{"formula": "Mo₉Ta₂Ti", "sg": "Immm", "xc": "PBEsol", "polycrystalline longitudinal sound velocity [km s⁻¹]": 5.985, "vt (polycrystal) [km s⁻¹]": 3.145, "Debye characteristic temperature from elastic data [K]": 418.8}
{"formula": "InS₂Sc₂Te₂", "sg": "C2/m", "xc": "TM", "remark": "doubtful: it includes the strain energy of another functional's geometry", "formation energy per atom [eV per atom]": -1.2}
{"formula": "CoRh₃Si₈", "sg": "P422", "xc": "HSE06", "computed electronic band gap [eV]": 0.0}
{"formula": "AuBaLa₂", "sg": "P4mm", "xc": "HSE06", "average volume per atom [Å³ per atom]": 37}
{"formula": "MgAl2O4", "sg": "Cmcm", "xc": "HSE06", "formation energy per atom [eV per atom]": -3.0, "observed": "MgAl2O4 (Fd-3m): formation enthalpy = -2299.9 kJ/mol (298 K)"}
{"formula": "Pb₄S₃SeTe₄", "sg": "P3m1", "xc": "LDA", "remark": "doubtful: it includes the strain energy of another functional's geometry", "formation energy per atom [eV per atom]": 0.0}
{"formula": "GeNi₃Si₂Ti₃", "sg": "P-62m", "case": "fixed Ti₃Pd₃GeSi₂ cell", "xc": "PBEsol", "N(E) within ~0.2 eV of EF [states/eV per atom]": 0.661}
{"formula": "CaSe₃", "sg": "Aea2", "case": "fixed CaS₃ cell", "xc": "ωB97X", "remark": "doubtful", "computed min. direct gap [eV]": 5.313}
{"formula": "BiNb₂O₈Sb", "sg": "I-4", "xc": "MS-B86bl", "formation energy per atom [eV per atom]": -1.9}
{"formula": "In₂N₆Sc₃Y", "sg": "P3m1", "case": "(10-10) in-plane biaxial strain of +4.5%, no out-of-plane cell relaxation", "xc": "r²SCAN", "remark": "without LO-TO splitting", "highest Γ-point phonon frequency [cm-1]": 577}
{"formula": "S₅SeZn₆", "sg": "P3m1", "xc": "PBEsol", "average volume per atom [Å³ per atom]": 20}
{"formula": "Ag₂BaP₄", "sg": "Fddd", "xc": "HSE06", "calculated density [g/cc]": 4.866, "mean nearest-neighbour distance [Å]": 2.435, "lattice parameter a [Å]": 6.683, "lattice constant b [Å]": 8.609, "unit cell dimension c [Å]": 22.63, "mean bond length between the Ag site and its 2 nearest neighbours [Å]": 2.418}
{"formula": "BaCaMg", "sg": "I4mm", "case": "+2% biaxial strain in the (110) plane", "xc": "LDA", "N(E) within ~0.2 eV of EF [states/eV per atom]": 1.079, "mean Fermi speed [10⁵ m/s]": 3.195, "energy relative to the unstrained structure [meV per atom]": 4.085, "avg. in-plane stress (+ = tension) [GPa]": 0.821}
{"formula": "PSbSnSr₂", "sg": "P2₁/m", "xc": "PBEsol", "remark": "without LO-TO splitting", "highest Γ-point phonon frequency [cm-1]": 288}
{"formula": "NiV", "sg": "P4/nmm", "xc": "HSE03", "N(E) within ~0.4 eV of EF [states/eV per atom]": 0.659, "ω_max(Γ) of the simulation cell [cm-1]": 331.0}
{"formula": "Pd2NiSn", "sg": "Fm-3m", "case": "on the lattice of Pd2AgSn", "xc": "r²SCAN", "N(E) within ~0.2 eV of EF [states/eV per atom]": 0.775, "mean Fermi speed [10⁵ m/s]": 4.468, "spin polarisation in the vicinity of the Fermi level [%]": -41.58, "maximum spin magnetic moment on a single atom [μB]": 0.537}